First-principles data

Task: estimate the r2SCAN+rVV10 result for Co(CO)$_{3}$(NO) on amorphous SiO$_{2}$ with 4.1 OH/nm² (molecular adsorption, coverage 0.69 nm⁻²) (remark: one small patch, and a learned potential made the glass; the surface is metastable, as it has a lower form).
Answer: surface deformation energy 0.02 eV, adsorbate strain energy (distortion/interaction analysis) 0.05 eV, adsorbate-surface interaction energy E$_{int}$ at the adsorbed geometry -0.78 eV and adsorption energy contribution from nonlocal vdW correlation -0.48 eV

Task: estimate the r2SCAN+rVV10 result for NH$_{3}$ adsorbed on silicon (100)-(2×1) terminated with one F per dimer atom (molecular adsorption, coverage 0.85 nm⁻²).
Answer: surface deformation energy 0.05 eV, adsorbate strain energy (distortion/interaction analysis) 0.00 eV, adsorbate-surface interaction energy E$_{int}$ at the adsorbed geometry -0.65 eV, adsorption energy contribution from nonlocal vdW correlation -0.12 eV, change in zero-point energy upon adsorption 0.09 eV and highest harmonic ν̃ of the adsorbate 3590 cm⁻¹

Task: estimate the r2SCAN+rVV10 result for HCl on hydroxyl-covered monoclinic HfO$_{2}$ ($\bar{1}$11) with μ1-OH, bridging OH and H$_{2}$O densities of 2.3, 2.3 and 2.3 nm⁻², respectively (molecular adsorption, coverage 0.76 nm⁻²) (remark: at best metastable, as a reacted form is lower in r2SCAN+rVV10).
Answer: surface deformation energy 0.20 eV, adsorbate strain energy (distortion/interaction analysis) 0.06 eV, adsorbate-surface interaction energy E$_{int}$ at the adsorbed geometry -0.72 eV, adsorption energy contribution from nonlocal vdW correlation -0.14 eV, change in zero-point energy upon adsorption 0.05 eV and highest harmonic ν̃ of the adsorbate 2149 cm⁻¹

Q: What does r2SCAN+rVV10 give for the HCl/β-Si$_{3}$N$_{4}$(0001) adsorption system with site densities of 6.0 per nm² for NH$_{2}$ and 6.0 per nm² for NH (molecular adsorption, coverage 0.67 nm⁻²) (remark: at best metastable, as a reacted form is lower in r2SCAN+rVV10)?
A: The surface deformation energy is 0.00 eV, the adsorbate strain energy (distortion/interaction analysis) is 0.00 eV, the adsorbate-surface interaction energy E$_{int}$ at the adsorbed geometry is -0.14 eV, the adsorption energy contribution from nonlocal vdW correlation is -0.08 eV, the change in zero-point energy upon adsorption is 0.03 eV and the highest harmonic ν̃ of the adsorbate is 2949 cm⁻¹.

Q: What does r2SCAN+rVV10 give for Mo(NtBu)2(NMe2)2 adsorbed on bare TiN(100) (molecular adsorption, coverage 0.56 nm⁻²)?
A: The surface deformation energy is 2.56 eV, the adsorbate strain energy (distortion/interaction analysis) is 6.91 eV, the adsorbate-surface interaction energy E$_{int}$ at the adsorbed geometry is -13.84 eV and the adsorption energy contribution from nonlocal vdW correlation is -1.59 eV.

Task: estimate the r2SCAN+rVV10 result for Me2O adsorbed on hydroxylated α-Al2O3(0001), with 15.3 bridging OH per nm² (coverage 0.73 per nm², intact).
Answer: surface deformation energy 0.04 eV, adsorbate strain energy (distortion/interaction analysis) 0.01 eV, adsorbate-surface interaction energy E$_{int}$ at the adsorbed geometry -0.57 eV and adsorption energy contribution from nonlocal vdW correlation -0.20 eV